Computed values

formula	case	functional	remark	activation barrier from the adsorbed reactant [eV]
the reaction Rh(acac)(CO)2* → Rh(acac)(CO)* + CO* on Rh(111) precovered with 5.1 C2H5 per nm²	1.57 nm² cell, acac: acetylacetonate	RPBE//rev-vdW-DF2	the reactant is unbound in this method, so this means little	0.30